First-principles data

1. Fe2F5 (space group P-1): r²SCAN+U calculated band gap 1.0 eV
2. Li2CoO3 (space group C2/m, monoclinic): r²SCAN+U calculated band gap 0.0 eV
3. BaSrCuNbO6 (space group F-43m, cubic): r2SCAN meta-GGA calculated band gap 1.1 eV
4. CrZrF6 (space group I4/mmm): r2SCAN meta-GGA calculated band gap 1.1 eV
5. BaSc2OF6 (space group Amm2): HSE06 hybrid DFT calculated band gap 6.9 eV
6. Zr2TcFe3 (space group P6_3/mmc, hexagonal): r2SCAN meta-GGA calculated band gap 0.0 eV
7. ScB2CO6 (space group P-1, triclinic): HSE06 hybrid DFT calculated band gap 4.7 eV
8. NaAgGa2Te4 (space group I-4, tetragonal): r2SCAN meta-GGA calculated band gap 1.2 eV